TaNbSbO7F (space group Amm2, No. 38) by HSE06 -> mean nearest-neighbour (NN) distance of tantalum for a coordination number of 7 2.025 angstrom